Simulation summary

| Formula | System | Method | Remark | Core-level Zn 2p3/2 binding-energy shift (relative to the substrate's own line) [eV] |
|---|---|---|---|---|
| clean (10$\bar{1}$0) surface of wurtzite ZnO | surface Zn atom (bonded to H and 3 O; 0.3 Å above the adsorbate-free surface's top heavy atom) beside reacted GeH4 (split into GeH3 (on O) and H (on Zn)), coverage = 0.75/nm2 | HSE06 ΔSCF on r2SCAN+rVV10 geometries | its lab check passed, but had no case like this; other products may be lower | 0.35 |